Simulation summary

[HSE] cubic diamond (carbon), Se at a substitutional site, minimum-energy configuration at every charge state (remark: it may have changed its form): transition level above the valence band top at +1% strain under uniaxial stress along [110] in the most favourable orientation (+2/+1) = 2.670 eV